Calculated properties

Calculations on the Sb vacancy in hexagonal GST in No. 164 with r²SCAN+rVV10 with HSE06 band edges yield a (0/-1) acceptor level above the valence band of 0.00 eV, a (0/-1) acceptor level below the conduction band of 0.53 eV, a (-1/-2) double acceptor level above the valence band of 0.00 eV, a (-1/-2) double acceptor level below the conduction band of 0.53 eV, a (-2/-3) triple acceptor level above the valence band of 0.01 eV and a (-2/-3) triple acceptor level below the conduction band of 0.52 eV. With HSE06, we obtain for a S-on-Zn antisite defect in Zn2SeS in No. 160 (Wyck. 3a, frac. coords. 0 0 0) (remark: further charges may be stable) a (+2/+1) double donor level above the valence band of 0.17 eV, a (+2/+1) double donor level below the conduction band of 2.44 eV, a (+1/0) donor level above the valence band of 0.52 eV, a (+1/0) donor level below the conduction band of 2.09 eV, a (0/-2) transition level above the valence band of 1.61 eV and a (0/-2) transition level below the conduction band of 1.00 eV.